H_i in a melt-quenched a-InGaZnO<sub>4</sub> model, dT/dt = -3 K/ps during the quench, Fermi level at the conduction band minimum, against ½H2 / HISS (remark: a learned potential made the glass; the activation energy is too high, to judge by measurements) / standard deviation over samples of the lowest formation energy plus long-range migration barrier, charge +1 0.08 eV